Simulation summary

| formula | functional | remark | result |
|---|---|---|---|
| a-SiO2/largely crystalline HfO2 stack with a dipole layer of 50% W/50% Zr oxide, 10.9×10¹⁴ cations cm⁻² | r2SCAN meta-GGA | a learned potential made the glass; this method failed its lab check | threshold shift -0.160 V; added thickness 5.216 Å; energy per cation from its crystalline oxide 0.309 eV |
| Na2S5 (110)/InP (110) | r2SCAN+rVV10 with HSE06 band edges | - | valence offset (film less substrate) -0.49 eV; conduction offset (film less substrate) 0.91 eV |
| CaMoO4 (001)/Ba2ZrS4 (001) | r2SCAN+rVV10 with HSE06 band edges | - | valence offset (film less substrate) -3.02 eV; conduction offset (film less substrate) 0.44 eV |
| Na (110) bonded to 4H-type SiC (11−20) | r2SCAN+rVV10 | - | spacing 1.95 Å |
| NbSi2 (10-10) on Cu3VSe4 (110) | r2SCAN+rVV10 | this method failed a lab check: work of separation | work of separation 1.66 J/m² |
| MoSi2N4 monolayer/Os (0001) | r2SCAN+rVV10 with HSE06 band edges | this method failed a lab check: a barrier's change between two contacts, against spectra | electron barrier 1.009 eV; hole barrier 1.368 eV |
| junction between La0.5Y0.5LuO3 and YLuO3, strained to LaInO3 (001) | a dielectric-dependent hybrid + spin-orbit coupling | this method failed a lab check: barrier for electrons | electron barrier from the first layer into the second -0.221 eV |
| Re (0001) bonded to corundum-type In2O3 (0001) | r2SCAN+rVV10 with HSE06 band edges | - | electron barrier -0.24 eV |